Simulation summary

When the 8-formula-unit perovskite SrZrO3 cell containing 1 Al in place of Zr and 1 H on interstitial sites (minimum-energy configuration among those examined, symmetry P1, at zero applied stress) is calculated with r²SCAN+rVV10 (remark: not checked against measurements), the fractional contribution of oxygen to the valence band edge is 0.96, the proportion of the conduction band edge derived from zirconium states is 0.81, the proportion of the conduction band edge derived from strontium states is 0.10 and the proportion of the conduction band edge derived from oxygen states is 0.08.
When perovskite CaTiO3:Zn,La (1 Zn_Ti + 2 La_Ca per 8 f.u.) (minimum-energy configuration among those examined, symmetry P1, at zero applied stress) is calculated with r²SCAN+rVV10 (remark: not checked against measurements), the fractional contribution of oxygen to the valence band edge is 0.71, the fractional contribution of zinc to the valence band edge is 0.23 and the proportion of the conduction band edge derived from titanium states is 0.93.